Compound; Symmetry; Case; Functional; Result
Sr₂NbN₃; C2/c; Ti at the Nb position; r2SCAN with HSE06 band edges; "unpaired-spin count for q = +3 0.00; unpaired-spin count for q = +2 1; unpaired-spin count for q = +1 0.00; unpaired-spin count for q = 0 1; unpaired-spin count for q = -1 0.00"
wurtz-stannite Cu₂ZnSiS₄(230) surface; -; half a layer of Cu₂ZnSiS₄ termination above Cu₂ZnSiS₄; r2SCAN; "occupied surface-state energy referenced to the valence band top 0.34 eV; energy separation of unfilled surface states below the conduction-band bottom 0.36 eV; half the trace of the surface stress tensor (tensile positive) -0.1 N/m"